Computed values

Calculations on In4BP5 (space group R3m) with PBEsol yield a ΘD (elastic) of 277.1 K.